Computed values

Formula & Symmetry & Case & Functional & Remark & Result \\
\hline
Fe$_4$CoNi$_3$ & No. 65 & - & EAM (force field) & - & modulus of rigidity (Hill average) 49.63 GPa; Young's modulus E in the Hill approximation 133.1 GPa; Hill-averaged Poisson ratio 0.341 \\
NiSnSb$_2$(11$\bar{2}$0) slab & No. 160 & 6.3 Å thick film & SevenNet-0 (machine-learned potential) & - & E$_{surf}$ 0.16 J m-2 \\
cadmium(II) telluride & No. 156 & Al$_\text{Cd}$, on 1 of 18 sublattice sites & PET-OMat-S (machine-learned potential) & - & substitution energy E$_{sub}$ 0.34 eV \\
Sn3Ge3Si4 & R3m & P substituting for Si (site 1 of 4), 25% P & r2SCAN & doubtful & mean density of states in a window of roughly ±0.4 eV centred on E$_F$ 0.256 states/eV per atom \\